PtZrS2Se2 (P3m1, No. 156) (+1.5% shear, axes [0001] and [1-100]) was studied in PBE+D3(BJ), where its theoretical electronic band gap equals 0.00 eV.
Within CHGNet 0.3.0 (machine-learned potential), L12 Ir3Ta ((001) plane strained biaxially by +1.5%) (remark: without LO-TO splitting) is found to have a highest Γ-point phonon frequency of 100 1/cm.